| Compound | Space group | Theory | Result | observed |
|---|---|---|---|---|
| demicheleite-(Cl) (BiSCl) | - | r2SCAN+rVV10 | ρ_calc 5.95 g/cc; E_hull (compound itself excluded from the hull) -36 meV/atom; E_coh per atom 3.14 eV per atom | density = 6.04 g/cm³ (298 K, X-ray) |
| Li₃N | R3m, no. 160 | r2SCAN meta-GGA | ρ_calc 1.69 g/cc; E_hull (compound itself excluded from the hull) 58 meV/atom; E_coh per atom 2.77 eV per atom | Li3N (P6/mmm): density = 1.27 g/cm³ |
| monoclinic ScOF | P2₁/c, no. 14 | r2SCAN meta-GGA | ρ_calc 3.88 g/cc; E_hull (compound itself excluded from the hull) -28 meV/atom; E_coh per atom 6.64 eV per atom | - |
| Fr₂NiPdF₆ | P4/mmm, no. 123 | r2SCAN+U | ρ_calc 7.42 g/cc; E_hull (compound itself excluded from the hull) 55 meV/atom | - |